DFT results

Phosphorus on the indium site paired with indium-site beryllium (P<sub>In</sub>–Be<sub>In</sub>) in zinc-blende indium monophosphide (defect charge of +1) was studied in DFT-r2SCAN (remark: such values missed their lab check, which had only other elements; one k-point can split like atoms by about 0.3 eV), where its initial-state contribution to the In 3d XPS binding-energy shift from the pristine crystal, averaged over 2 atoms 3.5 Å from the defect centre equals 0.38 eV, its initial-state shift in P 2p core-electron binding energy (ΔCEBE) from its perfect-crystal value, for a single atom 4.0 Å from the defect center equals 0.01 eV, its initial-state shift in P 2p core-electron binding energy (ΔCEBE) from its perfect-crystal value, for a single atom 4.1 Å from the defect center equals 1.13 eV, its initial-state contribution to the In 3d XPS binding-energy shift from the pristine crystal, averaged over 2 atoms 5.4 Å from the defect centre equals 0.07 eV, its initial-state contribution to the In 3d XPS binding-energy shift from the pristine crystal, averaged over 2 atoms 5.5 Å from the defect centre equals 0.46 eV and its initial-state shift in In 3d core-electron binding energy (ΔCEBE) from its perfect-crystal value, for a single atom 6.1 Å from the defect center equals 0.14 eV.